Simulation summary

## perovskite-type Mn4C, under uniaxial strain of +1.2% in the [001] direction
DFT (PBEsol) results
remark: doubtful
energy relative to the unstrained cell: 2.270 meV/atom
uniaxial stress, positive in tension: 5.901 GPa